Simulation summary

Within hybrid DFT (HSE06), Sr2PbV2O8 (R3m) is found to have a calculated band gap of 4.8 eV.